Simulation summary

HfV3C4 in C2/m by r²SCAN → formation energy -0.7 eV atom⁻¹
Cs2AgLaCl6 in Fm-3m by GGA-PBEsol → formation energy -1.9 eV atom⁻¹